Q: What does DFT-r2SCAN give for MgAg3Ga7 (No. 156)?
A: The ε2^inter(3 eV) is 8.1 and the ε2^inter(5 eV) is 2.7.

Q: What does DFT-r2SCAN give for Sc4RhAg (No. 216)?
A: The ε2^inter(0.5 eV) is 73, the ε2^inter(0.75 eV) is 35, the ε2^inter(1 eV) is 29, the ε2^inter(1.25 eV) is 29, the ε2^inter(1.5 eV) is 22 and the ε2^inter(2 eV) is 26.

Q: What does DFT-r2SCAN give for LaYMg2Au4 (No. 166)?
A: The ε2^inter(0.5 eV) is 58, the ε2^inter(0.75 eV) is 29, the ε2^inter(1 eV) is 22, the ε2^inter(1.25 eV) is 17, the ε2^inter(1.5 eV) is 18 and the ε2^inter(2 eV) is 10.

Q: What does DFT-r2SCAN give for ScZr4Zn5 (P4/mmm)?
A: The ε2^inter(0.5 eV) is 37, the ε2^inter(0.75 eV) is 41, the ε2^inter(1 eV) is 25, the ε2^inter(1.25 eV) is 24, the ε2^inter(1.5 eV) is 23 and the ε2^inter(2 eV) is 26.

Q: What does DFT-r2SCAN give for ordered RhIn0.25Ga0.75 (No. 139)?
A: The ε2^inter(0.5 eV) is 17, the ε2^inter(0.75 eV) is 20, the ε2^inter(1 eV) is 20, the ε2^inter(1.25 eV) is 20, the ε2^inter(1.5 eV) is 17 and the ε2^inter(2 eV) is 14.

Q: What does DFT-r2SCAN give for V5Ge2As (No. 140)?
A: The ε2^inter(0.5 eV) is 87, the ε2^inter(0.75 eV) is 39, the ε2^inter(1 eV) is 30, the ε2^inter(1.25 eV) is 23, the ε2^inter(1.5 eV) is 24 and the ε2^inter(2 eV) is 22.

Q: What does DFT-r2SCAN give for Zr3Ir2PdAl3 (No. 189)?
A: The ε2^inter(0.5 eV) is 46, the ε2^inter(0.75 eV) is 21, the ε2^inter(1 eV) is 24, the ε2^inter(1.25 eV) is 29, the ε2^inter(1.5 eV) is 29 and the ε2^inter(2 eV) is 26.

Task: estimate the DFT-r2SCAN result for ZrTa2 (P63/mmc).
Answer: ε2^inter(3 eV) 21 and ε2^inter(5 eV) 9.5